HSE06 on r2SCAN geometries run on low-density non-crystalline InGaZnO4 (mass density 5.53 g/cm³), O atom (bonded to 3 In and 1 Ga; 3.67 Å from the defect) at an O vacancy holding one H (charge +1; as H on metal; the missing O was bonded to 3 In and 1 Ga; nearest metals Ga at 1.9 Å, In at 2.5 Å, In at 2.5 Å, In at 2.6 Å and Ga at 3.3 Å) (remark: such values missed their lab check; a learned potential made the glass) finished: quadrupole coupling C_Q of ¹⁷O = 1.57 MHz